{"formula": "Pd2Si (dipalladium silicide)", "sg": "P-62m", "case": "point defect Os_{Pd}, the lowest of the inequivalent sites, rich limits set by the pure elements or spontaneous vacancies, ignoring other compounds", "xc": "r2SCAN", "remark": "not checked against measurements", "defect formation energy of dissolved Os, Pd-rich chemical potentials, bulk Os reference [eV]": 1.52, "defect formation energy of dissolved Os, Si-rich chemical potentials, bulk Os reference [eV]": 0.48}
{"formula": "Ti5Si3 (pentatitanium trisilicide)", "sg": "P63/mcm", "case": "point defect Sb_{i}", "xc": "optB86b-vdW on r2SCAN geometries", "remark": "not checked against measurements; it pushes an atom of Si off its site", "E_sol(Sb) vs. bulk Sb [eV]": 0.42}
{"formula": "ZrSi2 (zirconium disilicide)", "sg": "Cmcm", "case": "point defect Ge_{Zr}", "xc": "optB86b-vdW on r2SCAN geometries", "remark": "not checked against measurements", "solution energy of Ge relative to bulk Ge and bulk Zr [eV]": 4.23}
{"formula": "Mo3Si (trimolybdenum silicide)", "sg": "Pm-3n", "case": "point defect Ti_{Si}, rich limits set by the pure elements or spontaneous vacancies, ignoring other compounds", "xc": "PBEsol on r2SCAN geometries", "remark": "not checked against measurements", "defect formation energy of dissolved Ti, Mo-rich chemical potentials, bulk Ti reference [eV]": -0.06, "defect formation energy of dissolved Ti, Si-rich chemical potentials, bulk Ti reference [eV]": 1.42}
{"formula": "Ta4N5", "sg": "I4/m", "case": "point defect Mo_{Ta}, rich limits set by the pure elements or spontaneous vacancies, ignoring other compounds", "xc": "optB86b-vdW on r2SCAN geometries", "remark": "not checked against measurements", "defect formation energy of dissolved Mo, Ta-rich chemical potentials, bulk Mo reference [eV]": 1.73, "defect formation energy of dissolved Mo, N-rich chemical potentials, bulk Mo reference [eV]": -0.82}
{"formula": "TaN (tantalum(III) nitride)", "sg": "P-6m2", "case": "point defect Bi_{N}, rich limits set by the pure elements or spontaneous vacancies, ignoring other compounds", "xc": "PBEsol on r2SCAN geometries", "remark": "not checked against measurements", "defect formation energy of dissolved Bi, Ta-rich chemical potentials, bulk Bi reference [eV]": 11.08, "defect formation energy of dissolved Bi, N-rich chemical potentials, bulk Bi reference [eV]": 13.75}
{"formula": "amorphous MgSiO3", "case": "one N2 molecule, at one cell's lowest site, centred 2.3 Å from the nearest atom of the undisturbed glass, closest contact N to Mg 2.39 Å", "xc": "r2SCAN+rVV10", "remark": "not checked against measurements; a learned potential made the glass; bonds of the glass change", "ΔE_sol (free gas → dissolved state, negative if exothermic) [eV]": 0.27, "vibrational zero-point contribution to the solution energy E_sol [eV]": 0.06}
{"formula": "added Sn atom in a-Ti47N33O20", "case": "relaxed from the largest voids, mean over sites", "xc": "PBEsol on r2SCAN geometries", "remark": "not checked against measurements; a learned potential made the glass", "solution energy with bulk tin as the reference state [eV]": 1.70}
{"formula": "NbN (niobium(III) nitride)", "sg": "P-6m2", "case": "point defect Os_{i}", "xc": "PBEsol on r2SCAN geometries", "remark": "not checked against measurements", "E_sol(Os) vs. bulk Os [eV]": 11.96}
{"formula": "VSi2 (vanadium disilicide)", "sg": "P6222", "case": "F bound to the Si vacancy, F next to 2 V and 4 Si, including the vacancy's formation, F taken from F2 gas, removed Si referred to the pure element", "xc": "r2SCAN", "remark": "not checked against measurements", "energy of solution ΔE_sol (ZPE not included) [eV]": 0.51, "heat of solution with zero-point correction [eV]": 0.53}
{"formula": "Ni3Si (trinickel silicide)", "sg": "Pm-3m", "case": "Cl bound to the Ni vacancy, Cl next to 4 Ni and 4 Si, including the vacancy's formation, Cl taken from HCl with release of H2, removed Ni referred to the pure element", "xc": "RPBE on rescaled r2SCAN geometries", "remark": "not checked against measurements", "energy of solution ΔE_sol (ZPE not included) [eV]": 4.82, "ZPE-corrected solution energy (ZPE from r2SCAN) [eV]": 4.83}
{"formula": "OsAl", "sg": "Pm-3m", "case": "point defect Ir_{Os}", "xc": "PBEsol on r2SCAN geometries", "remark": "not checked against measurements", "solution energy of Ir relative to bulk Ir and bulk Os [eV]": -1.26}
{"formula": "Mo3Al", "sg": "Pm-3n", "case": "point defect Y_{Al}", "xc": "optB86b-vdW on r2SCAN geometries", "remark": "not checked against measurements", "solution energy of Y relative to bulk Y and bulk Al [eV]": 3.50}
{"formula": "added Au atom in a-La2O3", "case": "charge +3, Fermi level at mid-gap, mean over cells' lowest sites", "xc": "r2SCAN", "remark": "not checked against measurements; a learned potential made the glass; the glass settled further in some cells", "solution energy with bulk gold as the reference state [eV]": 3.68, "E_sol (ref. free Au atom) [eV]": 0.25}
{"formula": "W", "sg": "Pm-3n", "case": "interstitial Be", "xc": "PBEsol on r2SCAN geometries", "remark": "not checked against measurements", "E_sol(Be) vs. bulk Be [eV]": 3.59}
{"formula": "Y2O3 with an amorphous structure", "case": "one N2 molecule, at one cell's lowest site, centred 1.41 Å from the nearest atom of the undisturbed glass, closest contact N to O 2.51 Å", "xc": "r2SCAN on r2SCAN+rVV10 geometries", "remark": "not checked against measurements; a learned potential made the glass; bonds of the glass change; counted from a lower form of the glass", "ΔE_sol (free gas → dissolved state, negative if exothermic) [eV]": 0.59}